{"formula": "Hf-Ni-Cu compound Hf2NiCu", "sg": "No. 6", "case": "spin-paired calculation", "xc": "PBE", "mass density [g/cc]": 11.83, "cohesive energy [eV per atom]": 5.58, "DOS(E_F) [per eV per atom]": 0.94}
{"formula": "silver mercury iodide Ag2Hg3I8", "sg": "No. 111", "xc": "r²SCAN+D4", "net magnetic moment μ [μB per atom]": 0.00}
{"formula": "Hg4O2BrF", "sg": "No. 5", "xc": "r²SCAN+D4", "net magnetic moment μ [μB per atom]": 0.00}
{"formula": "Fe2GeO4F", "sg": "C2/c", "xc": "a learned potential, which relaxed it where DFT didn't", "volume after relaxation with a machine-learning potential only [Å3/atom]": 12.27, "formation energy (MLIP relaxation, no DFT) [eV per atom]": -1.895, "energy above the hull after geometry optimization with a machine-learning force field alone [meV per atom]": 9}
{"formula": "calcium ruthenium osmium boride CaRu2Os2B4", "sg": "No. 81", "xc": "PBE", "E_form [eV per atom]": -0.32}
{"formula": "copper titanium tantalum sulfide CuTi2TaS6", "sg": "No. 162", "xc": "r²SCAN+rVV10", "volume [Å3/atom]": 17.5}
{"formula": "Ca7SiSb2O2", "sg": "I4/mmm", "xc": "HSE06", "theoretical electronic band gap [eV]": 0.90}
{"formula": "cesium zinc tin antimonide Cs2Zn3SnSb4", "sg": "No. 187", "xc": "r2SCAN", "volume [Å3/atom]": 41.0}
{"formula": "Heusler Cu2TiIn", "sg": "No. 225", "xc": "PBE", "shear elastic modulus [GPa]": 46, "E-modulus [GPa]": 122}
{"formula": "Sr2CoO2Cl2", "sg": "I4/mmm", "case": "bands: r2scan", "xc": "constrained RPA (on r²SCAN's bands without spin)", "cRPA Hubbard U for the frontier d bands [eV]": 4.9, "on-site exchange interaction J of the frontier d bands in the constrained random-phase approximation [eV]": 0.51, "correlation strength U/W of the frontier d bands from constrained RPA": 0.99, "energy cost of moving an electron between two ions divided by the hopping broadening of its orbitals": 2.21}
{"formula": "potassium sodium molybdenum fluoride K2NaMoF6", "sg": "No. 225", "xc": "r2SCAN", "shear elastic modulus [GPa]": 24.5, "E-modulus [GPa]": 63}
{"formula": "Li3SiBO5", "sg": "No. 1", "xc": "r2SCAN", "E_form [eV per atom]": -2.60}